Calculated properties

We ran PET-OMat-S (machine-learned potential) on In2Al3As3Sb2 [R3m, #160] and found that its incompressibility is 48 GPa.